Relaxed structures from a DFT study of Al(CH3)2 adsorbed on Al/Sc-terminated Al3Sc(111) precovered with 2.5 acac per nm²

They can include metastable forms and reference structures, such as a clean host or a free molecule. Learned potentials proposed many of the starting structures, and made any amorphous part.

A slab (Al85C27H41O10Sc28), relaxed in rev-vdW-DF2 with the first 56 atoms held:
191
Lattice="15.3199 0 0 -7.66 13.2674 0 0 0 27.5" pbc="T T F"
Sc 0 0 6
Al 7.66 0 6
Al 2.736 0.948 6
Al 10.396 0.948 6
Sc 5.471 1.895 6
Al 13.131 1.895 6
Al 0.547 2.843 6
Al 8.207 2.843 6
Al 3.283 3.791 6
Sc 10.943 3.791 6
Al -1.641 4.738 6
Al 6.019 4.738 6
Sc 1.094 5.686 6
Al 8.754 5.686 6
Al -3.83 6.634 6
Al 3.83 6.634 6
Al -1.094 7.581 6
Sc 6.566 7.581 6
Al 1.641 8.529 6
Al 9.301 8.529 6
Sc -3.283 9.477 6
Al 4.377 9.477 6
Al -0.547 10.424 6
Al 7.113 10.424 6
Al -5.471 11.372 6
Sc 2.189 11.372 6
Al -2.736 12.32 6
Al 4.924 12.32 6
Al 6.019 0.316 8.364
Al 13.678 0.316 8.364
Al 1.094 1.264 8.364
Sc 8.754 1.264 8.364
Al 3.83 2.211 8.364
Al 11.49 2.211 8.364
Sc -1.094 3.159 8.364
Al 6.566 3.159 8.364
Al 1.641 4.107 8.364
Al 9.301 4.107 8.364
Sc 4.377 5.054 8.364
Al 12.037 5.054 8.364
Al -0.547 6.002 8.364
Al 7.113 6.002 8.364
Al 2.189 6.95 8.364
Sc 9.848 6.95 8.364
Al -2.736 7.897 8.364
Al 4.924 7.897 8.364
Sc 0 8.845 8.364
Al 7.66 8.845 8.364
Al -4.924 9.793 8.364
Al 2.736 9.793 8.364
Al -2.189 10.74 8.364
Sc 5.471 10.74 8.364
Al 0.547 11.688 8.364
Al 8.207 11.688 8.364
Sc -4.377 12.636 8.364
Al 3.283 12.636 8.364
Sc 8.757 10.095 10.613
Al 7.1 1.596 10.7
Al 12.568 3.468 10.732
Al -0.016 4.419 10.74
Sc 7.658 4.43 10.65
Al 2.705 5.364 10.725
Sc 3.322 8.203 10.726
Al -1.676 9.187 10.747
Al 3.829 11.061 10.705
Al 1.666 12.936 10.701
Al 4.385 0.623 10.752
Sc 12.059 0.652 10.782
Al -0.514 1.571 10.797
Al 9.804 2.47 10.802
Al 4.901 3.52 10.776
Al 10.373 5.362 10.772
Al 5.471 6.319 10.849
Sc -2.194 6.356 10.767
Al 0.553 7.293 10.767
Al 8.192 7.257 10.802
Al -4.381 8.201 10.828
Al 6.037 9.138 10.758
Al 1.091 10.073 10.782
Al -3.804 11.025 10.805
Sc -1.045 11.99 10.766
Al 6.551 11.978 10.837
Al -6.004 12.935 10.84
Sc 2.221 2.511 10.862
Al -1.744 4.639 12.936
Al 7.708 0.202 13.004
Al 9.319 8.5 13.04
Al 7.159 10.335 13.015
Sc 5.427 1.893 13.084
Al 0.469 2.943 13.076
Al 8.079 2.903 13.117
Al 6.028 4.712 13.067
Sc 1.023 5.742 13.14
Al -0.973 7.719 13.104
Al 1.719 8.526 13.059
Al 4.404 9.657 13.052
Al -5.455 11.255 13.055
Sc 2.14 11.378 13.133
Al -2.73 12.266 13.058
Al 4.861 12.29 13.126
Al 10.315 0.871 13.15
Sc 10.869 3.694 13.161
Al 8.77 5.676 13.159
Al 3.731 6.59 13.206
Al 13.25 1.993 13.28
Al 11.47 6.519 13.337
Sc 7.677 13.221 13.335
Al 2.826 0.688 13.42
Al 3.272 3.969 13.434
Sc -3.264 9.342 13.42
Al -0.537 10.399 13.358
Sc 6.528 7.573 13.473
O -2.104 11.009 14.355
O 10.734 2.047 14.504
O -0.469 6.54 14.507
O 4.005 1.562 14.565
O 6.017 12.755 14.589
O 4.732 7.25 14.716
O 0.63 11.1 14.663
O 1.462 0.688 14.755
C 12.122 1.958 15.073
C 3.57 2.829 15.19
C -3.409 7.218 15.323
O -2.969 8.618 15.333
H 12.062 4.123 15.418
O 7.264 7.95 15.384
H 5.629 3.443 15.608
C -1.092 6.088 15.645
H 9.836 7.774 15.708
H 2.061 13.169 15.7
C 1.427 1.589 15.804
C 0.341 11.873 15.773
H -3.529 12.912 15.814
C 5.31 12.925 15.758
H 0.195 4.394 15.909
C -2.109 11.23 15.878
C 12.22 0.754 15.953
C 2.333 2.58 15.961
C 12.229 3.18 15.97
C -2.371 6.361 15.978
C 4.495 7.333 16.02
H 0.39 8.582 16.034
H -4.287 11.298 16.013
C 4.676 3.281 16.138
H 2.835 5.995 16.055
H 10.23 6.094 16.129
C 10.618 7.126 16.128
H 2.385 7.707 16.115
H 5.095 10.848 16.236
H -0.664 1.409 16.278
C -3.409 11.914 16.269
C -0.913 11.989 16.264
H 13.233 3.26 16.411
C 1.547 12.485 16.395
C -0.189 5.253 16.493
C 3.124 6.972 16.479
H 4.407 4.233 16.623
C 6.796 8.093 16.567
H 2.269 11.693 16.667
C 5.451 11.781 16.708
C 0.319 1.337 16.768
H 11.481 3.127 16.784
H 2.174 3.238 16.821
H 0.677 5.847 16.82
Al -2.021 9.368 16.765
H 11.663 0.806 16.899
H 4.839 2.523 16.926
H -2.692 5.892 16.914
C 5.463 7.771 16.908
C -0.128 8.799 16.984
H 6.514 11.625 16.957
H 0.4 0.317 17.18
H 10.801 7.433 17.173
H 8.314 9.457 17.204
H -1.019 12.616 17.155
H 1.284 13.052 17.299
H -0.707 4.875 17.384
H -3.414 12.048 17.363
H 0.436 9.612 17.475
H 0.348 2.052 17.601
H 3.065 6.933 17.574
H -0.042 7.911 17.63
C 7.736 8.615 17.616
H 4.886 11.957 17.633
H 8.466 7.835 17.889
H 5.168 7.863 17.953
H -4.137 9.595 18.319
C -3.079 9.31 18.445
H 7.209 8.933 18.524
H -3.062 8.313 18.918
H -2.646 10.007 19.186

A slab (Al85C27H41O10Sc28), relaxed in rev-vdW-DF2 with the first 56 atoms held:
191
Lattice="15.3199 0 0 -7.66 13.2674 0 0 0 27.5" pbc="T T F"
Sc 0 0 6
Al 7.66 0 6
Al 2.736 0.948 6
Al 10.396 0.948 6
Sc 5.471 1.895 6
Al 13.131 1.895 6
Al 0.547 2.843 6
Al 8.207 2.843 6
Al 3.283 3.791 6
Sc 10.943 3.791 6
Al -1.641 4.738 6
Al 6.019 4.738 6
Sc 1.094 5.686 6
Al 8.754 5.686 6
Al -3.83 6.634 6
Al 3.83 6.634 6
Al -1.094 7.581 6
Sc 6.566 7.581 6
Al 1.641 8.529 6
Al 9.301 8.529 6
Sc -3.283 9.477 6
Al 4.377 9.477 6
Al -0.547 10.424 6
Al 7.113 10.424 6
Al -5.471 11.372 6
Sc 2.189 11.372 6
Al -2.736 12.32 6
Al 4.924 12.32 6
Al 6.019 0.316 8.364
Al 13.678 0.316 8.364
Al 1.094 1.264 8.364
Sc 8.754 1.264 8.364
Al 3.83 2.211 8.364
Al 11.49 2.211 8.364
Sc -1.094 3.159 8.364
Al 6.566 3.159 8.364
Al 1.641 4.107 8.364
Al 9.301 4.107 8.364
Sc 4.377 5.054 8.364
Al 12.037 5.054 8.364
Al -0.547 6.002 8.364
Al 7.113 6.002 8.364
Al 2.189 6.95 8.364
Sc 9.848 6.95 8.364
Al -2.736 7.897 8.364
Al 4.924 7.897 8.364
Sc 0 8.845 8.364
Al 7.66 8.845 8.364
Al -4.924 9.793 8.364
Al 2.736 9.793 8.364
Al -2.189 10.74 8.364
Sc 5.471 10.74 8.364
Al 0.547 11.688 8.364
Al 8.207 11.688 8.364
Sc -4.377 12.636 8.364
Al 3.283 12.636 8.364
Sc 7.678 4.41 10.615
Sc -1.11 12.004 10.637
Al 0.03 4.397 10.744
Al 2.759 5.387 10.698
Sc -2.173 6.324 10.717
Al 0.583 7.235 10.682
Al 6.54 12.022 10.737
Al -6.046 12.973 10.719
Sc 12.035 0.672 10.781
Al -0.547 1.635 10.78
Al 7.11 1.565 10.823
Sc 2.245 2.534 10.757
Al 9.852 2.516 10.806
Al 4.973 3.462 10.763
Al 12.576 3.468 10.783
Al 10.398 5.368 10.757
Al 5.471 6.316 10.837
Al 8.19 7.291 10.769
Al -4.423 8.2 10.835
Sc 3.294 8.246 10.8
Al -1.663 9.151 10.752
Al 6.048 9.177 10.817
Al 1.047 10.065 10.794
Sc 8.753 10.145 10.822
Al -3.875 11.067 10.811
Al 3.809 11.061 10.752
Al 1.616 12.944 10.781
Al 4.384 0.633 10.856
Al 4.837 12.274 12.944
Al 8.259 2.849 13.034
Al 3.392 3.978 13.034
Al 6.074 4.692 13.018
Al -1.496 4.754 12.959
Al 8.656 5.66 12.964
Al -0.674 10.456 13.031
Sc -0.053 0.104 13.134
Al 0.706 2.874 13.138
Al -3.622 6.575 13.08
Al 3.864 6.616 13.108
Al -0.97 7.626 13.097
Al 7.014 10.576 13.092
Al -2.729 12.284 13.078
Al 2.675 0.903 13.212
Sc 1.155 5.682 13.153
Al 1.546 8.447 13.171
Sc -3.361 9.465 13.174
Sc 2.096 11.241 13.187
Al -0.03 13.217 13.167
Al 13.208 2.041 13.336
Sc 10.95 3.873 13.272
Al 4.485 9.613 13.268
Al 10.227 0.82 13.357
Sc 6.683 7.652 13.421
Sc 5.46 1.89 13.487
Al -5.514 11.562 13.46
O -2.474 7.719 14.334
O 11.878 2.522 14.544
O 11.291 5.49 14.546
Al 9.523 7.653 14.531
O 1.916 9.604 14.549
O 4.976 7.183 14.574
O -4.852 9.185 14.628
O 14.005 0.881 14.653
O 3.663 1.597 14.727
C 3.319 9.587 15.056
C 11.079 1.451 15.17
Al -0.204 4.341 15.232
O 7.918 8.243 15.161
C -5.252 10.456 15.247
H 1.842 6.34 15.273
O 6.218 2.254 15.383
H 3.158 11.76 15.354
H 9.371 2.739 15.634
C 10.712 6.338 15.616
H -3.172 11.059 15.588
C 13.309 0.362 15.724
C -2.49 7.672 15.737
C 4.315 7.355 15.768
C 11.994 0.577 15.929
C 1.202 5.644 15.857
C 3.408 10.837 15.915
C 3.438 1.674 16.033
H 1.312 1.956 16.035
H 9.054 4.99 16.019
H -0.392 8.059 16.034
C 3.505 8.41 15.959
C 10.054 2.033 16.132
C 7.922 9.299 16.075
C 8.859 10.273 16.076
H 7.022 12.042 16.106
H 1.827 0.278 16.158
H -1.419 9.486 16.156
C -4.108 10.912 16.155
H 4.32 5.281 16.301
C -3.506 7.028 16.335
H 4.429 10.989 16.291
H 1.908 5.015 16.427
C -1.375 8.409 16.393
H 9.435 1.21 16.525
C 2.072 1.299 16.497
C 5.753 2.405 16.567
H 13.479 2.839 16.634
C 9.878 5.487 16.557
H 0.674 6.288 16.58
H 5.845 9.195 16.626
H -4.348 11.879 16.626
C 4.581 6.257 16.744
C 6.509 12.849 16.655
H 11.571 0.102 16.818
C -1.126 3.646 16.834
H 2.705 10.774 16.768
C 4.417 2.105 16.915
H 2.96 8.448 16.913
H 8.747 11.018 16.868
H 10.543 2.541 16.983
H 10.493 4.715 17.049
H 5.66 6.223 16.977
H -3.924 10.169 16.953
H 14.943 0.231 17.098
C 6.841 9.196 17.096
H 7.13 3.884 17.258
H -1.684 4.489 17.277
H 9.437 6.127 17.34
H -3.534 7.04 17.428
H -1.422 8.281 17.483
H 5.92 12.412 17.472
H 1.988 1.354 17.59
C 6.71 2.924 17.603
H -0.396 3.301 17.587
H 7.558 2.231 17.71
H 4.014 6.399 17.673
H 6.931 8.246 17.651
H 6.896 10.023 17.815
H 4.131 2.198 17.963
H 6.233 3.067 18.58

A slab (Al85C27H41O10Sc28), relaxed in rev-vdW-DF2 with the first 56 atoms held:
191
Lattice="15.3199 0 0 -7.66 13.2674 0 0 0 27.5" pbc="T T F"
Sc 0 0 6
Al 7.66 0 6
Al 2.736 0.948 6
Al 10.396 0.948 6
Sc 5.471 1.895 6
Al 13.131 1.895 6
Al 0.547 2.843 6
Al 8.207 2.843 6
Al 3.283 3.791 6
Sc 10.943 3.791 6
Al -1.641 4.738 6
Al 6.019 4.738 6
Sc 1.094 5.686 6
Al 8.754 5.686 6
Al -3.83 6.634 6
Al 3.83 6.634 6
Al -1.094 7.581 6
Sc 6.566 7.581 6
Al 1.641 8.529 6
Al 9.301 8.529 6
Sc -3.283 9.477 6
Al 4.377 9.477 6
Al -0.547 10.424 6
Al 7.113 10.424 6
Al -5.471 11.372 6
Sc 2.189 11.372 6
Al -2.736 12.32 6
Al 4.924 12.32 6
Al 6.019 0.316 8.364
Al 13.678 0.316 8.364
Al 1.094 1.264 8.364
Sc 8.754 1.264 8.364
Al 3.83 2.211 8.364
Al 11.49 2.211 8.364
Sc -1.094 3.159 8.364
Al 6.566 3.159 8.364
Al 1.641 4.107 8.364
Al 9.301 4.107 8.364
Sc 4.377 5.054 8.364
Al 12.037 5.054 8.364
Al -0.547 6.002 8.364
Al 7.113 6.002 8.364
Al 2.189 6.95 8.364
Sc 9.848 6.95 8.364
Al -2.736 7.897 8.364
Al 4.924 7.897 8.364
Sc 0 8.845 8.364
Al 7.66 8.845 8.364
Al -4.924 9.793 8.364
Al 2.736 9.793 8.364
Al -2.189 10.74 8.364
Sc 5.471 10.74 8.364
Al 0.547 11.688 8.364
Al 8.207 11.688 8.364
Sc -4.377 12.636 8.364
Al 3.283 12.636 8.364
Sc 8.732 10.111 10.641
Al 4.383 0.618 10.744
Sc 12.058 0.657 10.725
Al -0.525 1.577 10.749
Al 7.104 1.564 10.687
Al 12.582 3.46 10.745
Al -0.008 4.417 10.722
Sc 7.668 4.411 10.713
Al 2.707 5.355 10.731
Al 10.389 5.351 10.741
Sc 3.324 8.191 10.721
Al 3.869 11.067 10.748
Al 1.659 12.929 10.701
Al 9.804 2.488 10.773
Al 4.911 3.504 10.78
Sc -2.186 6.35 10.781
Al 0.559 7.291 10.759
Al 8.166 7.283 10.766
Al -4.393 8.192 10.821
Al -1.668 9.181 10.759
Al 6.022 9.166 10.797
Al 1.107 10.086 10.795
Al -3.806 11.012 10.799
Sc -1.06 11.979 10.768
Al 6.541 11.989 10.8
Al -5.976 12.927 10.809
Sc 2.215 2.501 10.873
Al 5.469 6.304 10.876
Al 10.323 0.804 12.949
Al -1.72 4.628 12.949
Al 7.686 0.182 13.019
Al 8.731 5.807 13.018
Al 1.731 8.532 13.048
Al 9.3 8.514 13.029
Sc 5.441 1.881 13.092
Al 0.402 2.941 13.082
Al 6.002 4.679 13.113
Sc 1.004 5.74 13.127
Al -0.943 7.712 13.121
Al 4.399 9.673 13.08
Al -5.436 11.216 13.065
Al -2.732 12.242 13.089
Sc 0.064 0.006 13.173
Al 8.079 2.856 13.2
Sc 10.871 3.666 13.184
Al 11.423 6.517 13.206
Al 3.715 6.558 13.21
Al 7.115 10.475 13.158
Sc 2.176 11.387 13.155
Al 13.213 1.867 13.293
Al -0.515 10.396 13.339
Al 4.957 12.364 13.289
Al 2.875 0.701 13.365
Sc -3.252 9.307 13.396
Al 3.179 3.923 13.506
Sc 6.494 7.617 13.484
O -2.079 10.957 14.364
O 3.98 1.639 14.556
O 9.307 3.389 14.637
O -0.396 6.635 14.585
O 1.521 0.522 14.661
O 11.999 2.607 14.681
O 4.71 7.219 14.725
O 0.663 11.054 14.661
C -3.433 7.081 15.215
C 3.389 2.8 15.279
O -2.905 8.446 15.268
O 7.227 7.967 15.393
C -1.125 5.916 15.498
H 5.316 3.742 15.691
H 0.295 4.294 15.682
C -2.455 6.079 15.727
H 9.871 7.752 15.699
C 0.387 11.748 15.822
H -3.407 12.891 15.831
H 2.132 13.018 15.804
C 1.492 1.202 15.856
C 9.333 3.047 15.929
C -2.086 11.131 15.893
C 11.742 2.343 15.962
H 10.147 6.018 15.972
C 10.61 7.016 16.049
C 4.46 7.308 16.024
H -4.261 11.323 15.993
C 2.245 2.301 16.09
H 2.779 5.984 16.056
H 2.354 7.7 16.097
H 7.307 2.436 16.19
C 4.446 3.341 16.235
H 0.402 8.635 16.196
C -0.28 4.994 16.32
C -0.866 11.838 16.323
C -3.353 11.881 16.277
H 12.966 0.65 16.372
H 15.042 0.138 16.465
H 13.797 2.202 16.54
C 10.503 2.609 16.545
H 7.598 4.148 16.531
H -2.871 5.372 16.455
C 3.082 6.96 16.474
C 1.605 12.314 16.474
C 8.032 3.138 16.643
C 6.754 8.088 16.578
C 12.84 1.69 16.724
H 2.313 11.499 16.714
H 4.026 4.157 16.843
Al -2.086 9.246 16.754
C 0.673 0.495 16.888
H 4.791 2.543 16.921
H 0.447 5.584 16.903
C 5.426 7.747 16.917
H -0.89 4.406 17.019
H 2.109 2.77 17.069
H 10.831 7.217 17.111
C -0.225 8.654 17.102
H -6.437 12.866 17.229
H 8.142 9.56 17.257
H -0.965 12.402 17.256
H -3.373 12.001 17.373
H 1.349 12.844 17.401
H 10.421 2.378 17.609
H 3.011 6.933 17.569
H -0.168 7.66 17.575
C 7.69 8.623 17.624
H 8.135 2.901 17.71
H 0.476 1.13 17.761
H 12.633 1.67 17.802
H 8.52 7.918 17.786
H 0.242 9.37 17.803
H 5.129 7.837 17.961
H -4.312 9.497 18.144
C -3.266 9.219 18.354
H 7.187 8.809 18.58
H -3.28 8.236 18.854
H -2.888 9.938 19.104

A slab (Al85C27H41O10Sc28), relaxed in rev-vdW-DF2 with the first 56 atoms held:
191
Lattice="15.3199 0 0 -7.66 13.2674 0 0 0 27.5" pbc="T T F"
Sc 0 0 6
Al 7.66 0 6
Al 2.736 0.948 6
Al 10.396 0.948 6
Sc 5.471 1.895 6
Al 13.131 1.895 6
Al 0.547 2.843 6
Al 8.207 2.843 6
Al 3.283 3.791 6
Sc 10.943 3.791 6
Al -1.641 4.738 6
Al 6.019 4.738 6
Sc 1.094 5.686 6
Al 8.754 5.686 6
Al -3.83 6.634 6
Al 3.83 6.634 6
Al -1.094 7.581 6
Sc 6.566 7.581 6
Al 1.641 8.529 6
Al 9.301 8.529 6
Sc -3.283 9.477 6
Al 4.377 9.477 6
Al -0.547 10.424 6
Al 7.113 10.424 6
Al -5.471 11.372 6
Sc 2.189 11.372 6
Al -2.736 12.32 6
Al 4.924 12.32 6
Al 6.019 0.316 8.364
Al 13.678 0.316 8.364
Al 1.094 1.264 8.364
Sc 8.754 1.264 8.364
Al 3.83 2.211 8.364
Al 11.49 2.211 8.364
Sc -1.094 3.159 8.364
Al 6.566 3.159 8.364
Al 1.641 4.107 8.364
Al 9.301 4.107 8.364
Sc 4.377 5.054 8.364
Al 12.037 5.054 8.364
Al -0.547 6.002 8.364
Al 7.113 6.002 8.364
Al 2.189 6.95 8.364
Sc 9.848 6.95 8.364
Al -2.736 7.897 8.364
Al 4.924 7.897 8.364
Sc 0 8.845 8.364
Al 7.66 8.845 8.364
Al -4.924 9.793 8.364
Al 2.736 9.793 8.364
Al -2.189 10.74 8.364
Sc 5.471 10.74 8.364
Al 0.547 11.688 8.364
Al 8.207 11.688 8.364
Sc -4.377 12.636 8.364
Al 3.283 12.636 8.364
Al 4.405 0.678 10.7
Al 7.103 1.618 10.739
Al 12.607 3.48 10.731
Al -0.002 4.449 10.717
Sc 7.652 4.453 10.733
Al 10.42 5.344 10.721
Sc 3.306 8.223 10.684
Al 6.036 9.107 10.744
Sc 8.768 10.096 10.658
Al -3.775 11.063 10.726
Al 3.836 11.056 10.714
Al 1.649 12.974 10.743
Sc 12.061 0.65 10.776
Al -0.535 1.562 10.75
Sc 2.167 2.494 10.753
Al 9.825 2.502 10.773
Al 4.87 3.523 10.761
Al 2.755 5.365 10.754
Al 5.457 6.327 10.778
Sc -2.179 6.393 10.795
Al 0.564 7.294 10.771
Al 8.213 7.252 10.843
Al -4.366 8.207 10.787
Al -1.619 9.2 10.812
Al 1.107 10.123 10.753
Al 6.554 11.959 10.845
Sc -1.061 12.053 10.807
Al -5.985 12.927 10.839
Al -1.677 4.702 12.91
Al 5.892 4.712 13.044
Al 9.362 8.517 13.024
Al -5.417 11.288 13.025
Al 10.337 0.913 13.107
Al 8.114 2.862 13.064
Al 0.445 2.952 13.062
Sc 10.932 3.686 13.13
Sc 1.082 5.723 13.134
Al 3.79 6.592 13.137
Al 1.75 8.541 13.065
Al 4.397 9.563 13.122
Al 7.145 10.267 13.061
Sc 2.192 11.378 13.106
Al 4.888 12.254 13.125
Al -2.843 12.424 13.111
Al 2.777 0.952 13.221
Sc 5.397 1.97 13.152
Al 13.273 2.01 13.207
Al 3.127 3.763 13.176
Al 8.867 5.61 13.184
Sc -3.254 9.488 13.175
Al -0.474 10.446 13.21
Sc 7.657 13.26 13.205
Al -0.928 7.738 13.345
Al 7.708 0.208 13.358
Al 11.415 6.527 13.413
Sc 6.568 7.494 13.483
O -2.077 11.052 14.307
O 8.367 11.417 14.324
O 10.73 2.08 14.499
O 0.667 11.015 14.538
O 1.452 0.799 14.62
O -0.158 6.533 14.619
O -2.21 8.287 14.569
O 5.981 12.781 14.578
O 7.846 6.165 14.715
C 12.149 2.086 14.997
C -3.007 7.218 15.216
C 0.346 12.323 15.156
H 5.869 1.179 15.316
Al 4.737 3.757 15.279
H 12.023 4.276 15.261
O 5.887 7.915 15.402
H 2.477 12.723 15.464
C -1.983 11.534 15.631
H -4.595 8.634 15.67
C 8.494 11.388 15.7
C 5.309 13.055 15.747
C 12.269 3.352 15.825
C -0.793 6.093 15.757
C 1.513 0.516 15.942
C 12.303 0.937 15.931
C 5.573 2.046 15.942
H 8.827 9.28 15.894
H -4.106 11.513 15.917
H 8.541 3.828 15.974
C 7.879 5.87 16.007
C -2.094 6.352 15.999
C -0.866 12.187 15.987
C 1.527 12.717 16.026
H 0.554 4.469 16.098
H 9.843 5.01 16.075
H 7.157 9.778 16.085
H 13.304 3.486 16.171
C -4.005 7.853 16.174
H 4.946 11.007 16.236
C 8.192 10.08 16.319
H 9.057 0.47 16.421
H 2.729 2.197 16.448
C 8.823 4.793 16.434
C -6.465 12.517 16.419
H 6.499 2.336 16.471
H 3.792 5.874 16.451
H 10.604 7.097 16.544
C -3.18 11.318 16.483
C 6.093 7.498 16.597
H 4.88 1.618 16.688
H 11.595 3.31 16.703
C 0.114 5.319 16.653
C 5.288 11.931 16.734
C 1.835 1.669 16.818
H 1.011 2.408 16.789
C 4.049 4.855 16.777
H 11.76 1.037 16.881
H -2.505 5.928 16.919
C 7.056 6.516 16.917
H -3.231 10.283 16.851
H 1.638 12.012 16.872
H 0.957 5.949 16.985
H -3.495 8.294 17.05
H -0.85 12.637 16.984
H 6.295 11.743 17.133
H 3.132 4.395 17.179
H 4.223 8.24 17.325
H 8.33 10.108 17.409
H -3.153 11.993 17.351
H 8.836 4.682 17.526
H -0.414 4.939 17.538
H -6.403 12.384 17.502
H 4.779 4.919 17.6
H 4.609 12.157 17.567
C 5.257 8.12 17.681
H 1.997 1.363 17.86
H 5.638 9.129 17.915
H 7.144 6.216 17.962
H 5.263 7.525 18.603
